DFT results

Langmuir–Hinshelwood step NH3* + F* → NH2* + HF* on the (0001) surface of Ru precovered with 11.8 F per nm², supercell area of 1.02 nm²
functional: harmonic transition-state theory on r2SCAN+rVV10//rev-vdW-DF2
remark: the same calculation in rev-vdW-DF2 missed its lab check on clean surfaces' barriers
log10(k_f/s⁻¹) at 200 °C, per site at unit coverages: -2.5
log10(k_f/s⁻¹) at 300 °C, per site at unit coverages: 0.2
log10(k_f/s⁻¹) at 400 °C, per site at unit coverages: 2.1

the reaction CH2CH(O)CCH* → CHCCH(CH)O* + H* on Rh(100)
functional: harmonic transition-state theory on RPBE//rev-vdW-DF2
log10 of the forward rate constant in s⁻¹ at 200 °C: 8.3
log10 of the forward rate constant in s⁻¹ at 300 °C: 9.2
log10 of the forward rate constant in s⁻¹ at 400 °C: 9.8
log10 k_b (s⁻¹ per site, unit coverages) at 300 °C: 8.6